First-principles data

| Formula | Theory | Energy relative to the initial configuration [eV] |
|---|---|---|
| Si: the Si(001) surface with 1 Cl, 1 Ge and 3 Si added, structure 080e45 | DFT-r2SCAN | -0.09 |